| Formula | Space group | System | Functional | Remark | Result |
|---|---|---|---|---|---|
| TiCoGe | P-62m, No. 189 | - | r²SCAN | - | density of states within about 0.4 eV of the Fermi level 0.650 states/eV per atom; spin polarisation near the Fermi level 1.90 %; largest spin moment on one atom 0.740 μB |
| In2Ga3AlP6 | Cm, No. 8 | - | MACE-MPA-0 (machine-learned potential) | - | bulk modulus 78 GPa |
| Mn3NiTi2O8 | R-3m | - | LDA | not the ground state; doubtful: it includes the strain energy of another functional's geometry | energy of formation -2.19 eV/atom |
| HfTiN2 | P4/mmm, No. 123 | - | r²SCAN | - | density of states within about 0.4 eV of the Fermi level 0.370 states/eV per atom |
| Sr2ZrTiO6 | I4/m | neutral Zr-on-Sr antisite, 40-atom cell | PBE0 | - | theoretical widest gap near the Fermi level 3.252 eV; theoretical gap between filled and empty levels 1.829 eV; net spin moment of the cell 2 μB; largest spin moment on one atom 0.651 μB |
| Ga2Al3P2As3 | Cm, No. 8 | - | HSE06@PBE | - | theoretical band gap 2.11 eV |
| YGaO3 | R-3c, No. 167 | - | revPBE | - | hole mass (harmonic mean over directions) 1.308 m_e |
| YSc4N5(100) surface | C2/m, No. 12 | 18.8 Å slab | GGA-PBE | - | electron affinity 3.51 eV |